Simulation summary

TiSnTe₄ (P2/m), external pressure of 4 GPa | PBE+D3(BJ) | volume 26.4 Å³ per atom
Cu2Cd3P10 (R3m), -0.5% uniaxial strain along [1-100] | PET-OMat-S (machine-learned potential) | volume 19.9 Å³ per atom